Ni3Ga2Al in P4/mmm, No. 123 by r2SCAN-L => formation energy -0.45 eV/atom
CuInSnTe4 in I-4, No. 82 by DFT-LDA => shear modulus (Hill average) 17.52 GPa, Young's modulus (Hill average) 44.36 GPa, elastic constant C11 46.81 GPa, elastic constant C12 21.57 GPa, elastic constant C13 25.23 GPa, elastic constant C33 47.02 GPa
Al3BP3As in Pmm2, +0.5% biaxial strain in the (001) plane by PET-OMat-S (machine-learned potential) => volume 19.0 Å³/atom
Ga4SnAs2Se in I-42m, No. 121 by HSE => volume 25.0 Å³/atom
Cr4Ru in I4/m, No. 87, -2% biaxial strain in the (001) plane by PET-OMAD-S (machine-learned potential) (remark: without LO-TO splitting) => highest zone-center phonon 315 cm-1
Mo4GeSn3 in P-6m2, No. 187 by r²SCAN => density of states within about 0.2 eV of the Fermi level 0.618 states/eV per atom
AlB2N3 in P-4m2, No. 115, +0.5% biaxial strain in the (001) plane by PBEsol+D3(BJ) => theoretical band gap 2.19 eV
HfTa5N6 in P-6m2 by GGA-PBEsol => formation energy -1.34 eV/atom